Calculated properties

With SevenNet-0 (machine-learned potential), we obtain for CuSc2O (R3m) (+3% (0001) biaxial strain) a frequency of the lowest Γ-point optical mode (negative values denote imaginary frequencies) of 132.5 cm^-1.